DFT results

| formula | symmetry | case | functional | remark | surface formation energy [J/m^2] | measured |
|---|---|---|---|---|---|---|
| BaSr2Sc2O6 | I4/mmm | (101) surface, 8.0 Å film | hybrid DFT (HSE06) | - | 0.66 | - |
| Zr3ZnN (110) | Cmcm, no. 63 | 9.5 Å thick | DFT (r2SCAN) | - | 2.13 | - |
| CrRu3 | P-6m2 | (11-20) surface, 5.3 Å film | SevenNet-l3i5 (machine-learned potential) | - | 2.61 | - |
| ScInAlN3 (010) | C2/c, no. 15 | 9.3 Å thick | HISS | doubtful: it includes the strain energy of another functional's geometry | 2.49 | - |
| Nb8Au (100) | I4/mmm, no. 139 | 9.7 Å thick | hybrid DFT (HSE06) | doubtful: it includes the strain energy of another functional's geometry | 2.99 | - |
| Ca5Au4In (101) | P4/mmm, no. 123 | 10.5 Å thick | DFT (LDA) | doubtful: it includes the strain energy of another functional's geometry | 1.09 | - |
| Mn2FeSn | F-43m | (110) surface, 8.4 Å film | rMS-RPBEl | doubtful: it includes the strain energy of another functional's geometry | 0.92 | - |
| W6Ni7 (10-11) | R-3m, no. 166 | 4.0 Å thick | vdW-DF3-opt1 | doubtful: it includes the strain energy of another functional's geometry | 3.28 | - |
| LaNbSi3 | P63/mmc | (11-20) surface, 9.3 Å film | DFT (r2SCAN) | - | 1.69 | - |
| CaBiS2Cl (100) | C2/m, no. 12 | 19.7 Å thick | MACE-MPA-0 (machine-learned potential) | - | 0.28 | - |
| ceria (cerium dioxide) | - | (111) surface plane, 15.6 Å thick | MACE-MPA-0 (machine-learned potential) | - | 0.58 | CeO2 (Fm-3m): mean surface energy = 1.16 J/m² (surface enthalpy, anhydrous surface, averaged over facets, calorimetry on nanoparticles) |
| TaMo10 (100) | C2/m, no. 12 | 16.8 Å thick | EAM (force field) | - | 2.58 | - |
| BaNiO2 | Cmcm | (100) surface, 11.3 Å film | PBEsol+U | doubtful: it includes the strain energy of another functional's geometry | 1.35 | - |
| PtNi8 (100) | I4/mmm, no. 139 | 11.2 Å thick | hybrid DFT (HSE06) | doubtful: it includes the strain energy of another functional's geometry | 1.45 | - |
| SrScPt2Zn (100) | I-4m2, no. 119 | 8.3 Å thick | r²SCAN+SOC | doubtful: it includes the strain energy of another functional's geometry | 1.13 | - |
| BaGaAl (100) | P4/nmm, no. 129 | 8.9 Å thick | MACE-MPA-0 (machine-learned potential) | - | 0.51 | - |
| ScNi | Pm-3m | (110) surface, 17.7 Å film | DFT (r2SCAN) | - | 1.41 | - |
| SrCa2Zn2Si2 | R-3m | (11-20) surface, 4.2 Å film | r²SCAN+SOC | doubtful: it includes the strain energy of another functional's geometry | 0.90 | - |
| antiferroelectric sodium cyanide (001) | - | 19.4 Å thick | DFT (r2SCAN) | - | 0.49 | - |
| Y2ZrIr3 (10-10) | P63/mmc, no. 194 | 14.6 Å thick | HSEsol | doubtful: it includes the strain energy of another functional's geometry | 2.04 | - |
| ZnHfN2 (110) | I-42d, no. 122 | 6.6 Å thick | hybrid DFT (HSE06) | - | 1.73 | - |
| Ag8Cu (0001) | R-3, no. 148 | 13.8 Å thick | hybrid DFT (HSE06) | doubtful: it includes the strain energy of another functional's geometry | 0.79 | - |
| TiNbVIr (110) | F-43m, no. 216 | 13.1 Å thick | DFT (LDA) | doubtful: it includes the strain energy of another functional's geometry | 2.81 | - |
| WRhNi6 | I4/mmm | (100) surface, 3.6 Å film | DFT (LDA) | doubtful: it includes the strain energy of another functional's geometry | 3.08 | - |